Computed values

[r²SCAN+rVV10] P63/mmc YCuO2(11-20) on P4/nmm PrOI(001): work of separation W_sep = 0.31 J m⁻², minimum distance across the interface d_min = 3.32 Å, interface dipole (ID) = 0.21 eV
[r²SCAN+rVV10] A15 Nb₃Te (110)/rock-salt MgO (100) interface (remark: this method failed a lab check: work of separation): work of separation W_sep = 1.59 J m⁻²
[r²SCAN+rVV10] Pm-3m TbZn(110) on Pnma SrY2O4(001) (remark: this method failed a lab check: work of separation): work of separation W_sep = 1.56 J m⁻²
[r²SCAN+rVV10] cubic RbAu (110)/rhombohedral MoS₂ (0001) interface: work of separation W_sep = 0.40 J m⁻², minimum distance across the interface d_min = 3.32 Å, interface dipole (ID) = -1.56 eV
[r²SCAN+rVV10] orthorhombic TlI (001)/cubic AlP (110) interface: work of separation W_sep = 0.61 J m⁻², minimum distance across the interface d_min = 2.66 Å, interface dipole (ID) = -0.97 eV
[r²SCAN+rVV10] monoclinic ScAl₃N₄ (010) [wurtzite (11-20)]/palmierite-type Ba₃V₂O₈ (0001) interface: work of separation W_sep = 0.90 J m⁻², minimum distance across the interface d_min = 1.88 Å, interface dipole (ID) = 2.25 eV
[r²SCAN+rVV10] hexagonal CdSe (112̄0)/ferroelectric orthorhombic ZrO₂ (100) interface: work of separation W_sep = 0.59 J m⁻², minimum distance across the interface d_min = 2.29 Å, interface dipole (ID) = -0.23 eV
[r²SCAN+rVV10] Pd (001) in contact with orthorhombic perovskite-type LaGaO₃ (100) (remark: this method failed a lab check: a work of adhesion's change between two substrates): work of separation W_sep = 1.51 J m⁻², adhesion work (no more than twice the surface energy of the metal) = 1.51 J m⁻², θ_c = 106 °